Simulation summary

MnZnTe2(001) [Pnnm, orthorhombic], slab thickness = 4.2 Å; DFT (LDA) (remark: doubtful); density of electronic states g(E) within roughly 0.4 eV on either side of the Fermi level 0.434 states/eV per atom
HfTaN2 [P-6m2, hexagonal], neutral vacant nitrogen site (VN), 36-atom simulation cell; DFT-PBEsol; density of electronic states g(E) within roughly 0.4 eV on either side of the Fermi level 0.354 states/eV per atom
ZrV2 [I4_1/amd, tetragonal], tantalum at the zirconium position (Ta_Zr), 25% Ta doping, +2.4% biaxial strain in the (001) plane; LDA (VWN); density of electronic states g(E) within roughly 0.4 eV on either side of the Fermi level 1.614 states/eV per atom
ZrMoSi [Fmmm, orthorhombic]; DFT (LDA); density of electronic states g(E) within roughly 0.4 eV on either side of the Fermi level 0.743 states/eV per atom
Fe2PdNi [P4/mmm, tetragonal], cobalt at the nickel position (CoNi), 25% Co doping; WC; density of electronic states g(E) within roughly 0.4 eV on either side of the Fermi level 0.852 states/eV per atom; near-EF spin polarization -36.88 %; cell spin magnetic moment 26.34 Bohr magnetons; maximum atom-resolved spin moment 2.690 Bohr magnetons
HfWTi2O8 [Pm, monoclinic], tantalum at the titanium position (TaTi) (site 1 of 2), sublattice concentration 1/8; DFT (r2SCAN); density of electronic states g(E) within roughly 0.4 eV on either side of the Fermi level 0.137 states/eV per atom
IrCoPd2As2 [Pmn2_1, orthorhombic], nickel at the palladium position (NiPd) (13-fold site), 25% Ni doping; revPBE; density of electronic states g(E) within roughly 0.4 eV on either side of the Fermi level 0.474 states/eV per atom
Mg3Si2GeP6 [P31m, trigonal]; DFT-PBEsol (remark: doubtful: the average over energy may be far from the value at the Fermi level itself, and can even change the other way); density of electronic states g(E) within roughly 0.4 eV on either side of the Fermi level 0.261 states/eV per atom
Hf3CN2 [P2/m]; DFT (r2SCAN); density of electronic states g(E) within roughly 0.4 eV on either side of the Fermi level 0.239 states/eV per atom
FeN [I-4m2, tetragonal], neutral hydrogen in an interstitial position (H_i), (001)-oriented, in-plane biaxial strain of +2.4%, supercell size 32 atoms; DFT-PBEsol; density of electronic states g(E) within roughly 0.4 eV on either side of the Fermi level 0.501 states/eV per atom; near-EF spin polarization -4.40 %; cell spin magnetic moment 2.154 Bohr magnetons; maximum atom-resolved spin moment 1.742 Bohr magnetons
Li4MgHg2Ge [R3m, rhombohedral], silver at the mercury position (AgHg) (8-fold site), sublattice concentration 1/8; DFT (r2SCAN); density of electronic states g(E) within roughly 0.4 eV on either side of the Fermi level 0.228 states/eV per atom
Ge2SbAuTe5 [P3m1, trigonal]; DFT (LDA); density of electronic states g(E) within roughly 0.4 eV on either side of the Fermi level 0.516 states/eV per atom
rock-salt ScN [Fm-3m, cubic], neutral interstitial nitrogen (N_i), 54-atom simulation cell; DFT-PBE; density of electronic states g(E) within roughly 0.4 eV on either side of the Fermi level 0.084 states/eV per atom
SnSi2 [P3m1, trigonal], neutral silicon-on-tin antisite defect (SiSn) (site 2 of 4), 36-atom simulation cell; rSCAN; density of electronic states g(E) within roughly 0.4 eV on either side of the Fermi level 0.065 states/eV per atom
MnCoB [Fmmm, orthorhombic]; DFT (r2SCAN); density of electronic states g(E) within roughly 0.4 eV on either side of the Fermi level 0.635 states/eV per atom; near-EF spin polarization -22.80 %; maximum atom-resolved spin moment 1.608 Bohr magnetons
Ta2AsP [Imm2], Nb substituting for Ta (next to 2 As and 4 P), 25% Nb; DFT-PBE; density of electronic states g(E) within roughly 0.4 eV on either side of the Fermi level 0.205 states/eV per atom
ThIr2 [Fd-3m, cubic], lutetium at the thorium position (LuTh), sublattice concentration 1/8; DFT (r2SCAN); density of electronic states g(E) within roughly 0.4 eV on either side of the Fermi level 0.787 states/eV per atom
FeNiSi4 [R-3m, rhombohedral]; DFT-PBE; density of electronic states g(E) within roughly 0.4 eV on either side of the Fermi level 0.420 states/eV per atom
TiTaSi4 [F222], Ga substituting for Si (10-fold site), 1 in 24; DFT-PBEsol; density of electronic states g(E) within roughly 0.4 eV on either side of the Fermi level 0.264 states/eV per atom
A15 Ta3Si [Pm-3n, cubic]; DFT-PBE (remark: doubtful); density of electronic states g(E) within roughly 0.4 eV on either side of the Fermi level 0.887 states/eV per atom
Hf2ZrSe3Te3 [P3m1, trigonal], neutral vacant hafnium site (VHf) (site 2 of 2), 36-atom simulation cell; DFT (LDA); density of electronic states g(E) within roughly 0.4 eV on either side of the Fermi level 0.311 states/eV per atom
Hf2AuAl3 [R-3m, rhombohedral], neutral hafnium-on-aluminum antisite defect (HfAl), 24-atom simulation cell; DFT (LDA); density of electronic states g(E) within roughly 0.4 eV on either side of the Fermi level 0.644 states/eV per atom
Ag3Cu3Sn2 [Pmm2, orthorhombic], gold at the silver position (AuAg) (site 1 of 2), 8.33% Au doping; DFT-PBE; density of electronic states g(E) within roughly 0.4 eV on either side of the Fermi level 0.275 states/eV per atom
FeNi5O6 [C2/m]; WC (remark: not the ground state); density of electronic states g(E) within roughly 0.4 eV on either side of the Fermi level 0.723 states/eV per atom; near-EF spin polarization -54.67 %; maximum atom-resolved spin moment 3.817 Bohr magnetons
In3Ga2Te3Se2 [C2/m, monoclinic], bromine at the selenium position (BrSe), 16.7% Br doping; DFT-PBE; density of electronic states g(E) within roughly 0.4 eV on either side of the Fermi level 0.441 states/eV per atom
C40 NbSi2 [P6422], As substituting for Si, 5.56% As; DFT (r2SCAN); density of electronic states g(E) within roughly 0.4 eV on either side of the Fermi level 0.301 states/eV per atom
NbWMo2S8 [P1, triclinic], bismuth at the sulfur position (BiS) (site 6 of 8), sublattice concentration 1/16; PBE+D3(BJ) (remark: doubtful: the average over energy may be far from the value at the Fermi level itself, and can even change the other way); density of electronic states g(E) within roughly 0.4 eV on either side of the Fermi level 0.246 states/eV per atom
Ta3VO8 [Cmmm], neutral O vacancy (site 1 of 3), 24-atom cell; DFT-PBE; density of electronic states g(E) within roughly 0.4 eV on either side of the Fermi level 0.347 states/eV per atom; near-EF spin polarization 37.85 %; cell spin magnetic moment 5.75 Bohr magnetons; maximum atom-resolved spin moment 2.201 Bohr magnetons
Pt8GeSi7 [Pm, monoclinic], arsenic at the silicon position (AsSi) (site 1 of 5), 7.14% As doping; DFT-PBEsol; density of electronic states g(E) within roughly 0.4 eV on either side of the Fermi level 0.270 states/eV per atom
Pt3CuAl8 [Cmmm, orthorhombic], lead at the aluminum position (PbAl) (next to 4 Pt), sublattice concentration 1/16; DFT-PBE; density of electronic states g(E) within roughly 0.4 eV on either side of the Fermi level 0.370 states/eV per atom
LaRhSb [P-62m]; DFT (r2SCAN); density of electronic states g(E) within roughly 0.4 eV on either side of the Fermi level 0.422 states/eV per atom
Ge7C [P-43m, cubic]; GFN1-xTB (tight binding); density of electronic states g(E) within roughly 0.4 eV on either side of the Fermi level 0.125 states/eV per atom